Computed values

Compound & Space group & Theory & Result \\
\hline
tetragonal Y₂NiGa₁₀ & I4/mmm, no. 139 & DFT-r2SCAN & interband imaginary permittivity ε″ at 0.5 eV 99; interband imaginary permittivity ε″ at 0.75 eV 57; interband imaginary permittivity ε″ at 1 eV 27; interband imaginary permittivity ε″ at 1.25 eV 27; interband imaginary permittivity ε″ at 1.5 eV 30; interband imaginary permittivity ε″ at 2 eV 36 \\
trigonal BaLa₂Mn₃O₉ & P3̄c1, no. 165 & r2SCAN+U & V/N 12.0 A^3/atom \\
LaGeBO5 & P31 & r2SCAN + spin-orbit coupling & spin-orbit-induced spin splitting in the valence band 2 meV; conduction band spin-splitting energy 0.00 meV \\
monoclinic InBr₂Cl & C2, no. 5 & r2SCAN+rVV10 & electron effective mass m* (in-plane) 0.49 m_0; electron effective mass for density of states calculations 0.44 m_0; effective conduction band density of states (300 K) 7.4e+18 cm⁻³; energy offset of the second conduction band from the first 0.49 eV; m_h 1.6 m_0; intralayer hole effective mass 2.2 m_0 \\
tetragonal ordered Mg₀.₇₅Zn₀.₂₅Al₃ & P4/mmm, no. 123 & DFT-r2SCAN & EFG V_zz (Zn) 0.48 ×10²¹ V/m²; EFG asymmetry parameter η at the Zn site 0.00; Zn quadrupolar coupling constant C_Q (absolute value) 1.40 MHz; highest zero-field quadrupole resonance frequency of the Zn nuclei 0.421 MHz \\
tetragonal Ti₂N₂F & I4/mmm, no. 139 & DFT-r2SCAN & position of the reflectivity dip 490 nm; dip reflectivity R_dip 13 % \\
MnCo2Al4 & R-3m & DFT-r2SCAN & Co–Al nearest-neighbor distance 2.38 Å; Mn–Al nearest-neighbor distance 2.56 Å \\
triclinic Ba₄Ag₂Mn₂O₂(AsO₃)(AsO₄)₃ & P1, no. 1 & r2SCAN+U & V/N 15.2 A^3/atom \\
tetragonal LaAgAl₂Si & I4mm, no. 107 & DFT-r2SCAN & V/N 20.2 A^3/atom \\
tetragonal La₃BiCu₂O₈ & P4mm, no. 99 & r2SCAN+U & magnetic moment 0.00 μB per atom \\
BeSnAsP & Cc & DFT-r2SCAN & mean Bader basin volume V_Bader of Be 2.5 Å3; mean Bader basin volume V_Bader of Sn 22.5 Å3; mean Bader basin volume V_Bader of As 30.3 Å3; mean Bader basin volume V_Bader of P 28.8 Å3 \\
Bi6HgO4(AsO4)4 & P-1 & DFT-r2SCAN & enthalpy of formation -1.36 eV atom⁻¹ \\
tetragonal TlBa₂AcF₈ & I4̄m2, no. 119 & DFT-r2SCAN & Tl 6s PDOS per atom integrated over occupied states 1.9; thallium 6s band centre (filled states only, valence band top at zero) -1.72 eV; Tl 6p PDOS per atom integrated over occupied states 0.4; thallium 6p band centre (filled states only, valence band top at zero) -2.86 eV; Ba 5p PDOS per atom integrated over occupied states 5.9; barium 5p band centre (filled states only, valence band top at zero) -9.86 eV \\
orthorhombic Sc₂HfPt₃ & Immm, no. 71 & DFT-r2SCAN & density of states at the Fermi energy 0.51 per eV per atom \\
YFe3Si2 & P6/mmm & DFT-r2SCAN & position of the reflectivity dip 510 nm; dip reflectivity R_dip 46 % \\
tetragonal Y₄ScZn₅ & P4/mmm, no. 123 & DFT-r2SCAN & enthalpy of formation -0.38 eV atom⁻¹ \\